DFT results

According to r²SCAN+rVV10, Pb<sub>5</sub>S<sub>4</sub>Br<sub>2</sub> (C2/m, No. 12) has a net moment of 0.0 μB/atom.
According to Boltzmann equation in r²SCAN+rVV10, AuAlO<sub>2</sub> (I4<sub>1</sub>/a, No. 88) (temperature: 300) has a mean lattice thermal conductivity at 300 K by the Boltzmann equation in r2SCAN of 4.98 W/(m K).
According to G0W0 from r²SCAN, CrVO<sub>3</sub> (R3c, No. 161) (start: r²SCAN) has a band gap by G0W0 from r2SCAN of 1.49 eV, a least direct gap within one spin by G0W0 from r2SCAN of 1.51 eV, a splitting of the conduction edge between the spins by G0W0 from r2SCAN of 0.00 eV and a splitting of the valence edge between the spins by G0W0 from r2SCAN of 0.00 eV.
At the hybrid DFT (HSE06) level, CsSc(SeO4)2 (P-3) shows a computed least direct gap of 6.50 eV, a density of 3.48 g/cm³ and an energy above competing phases of -40 meV/atom.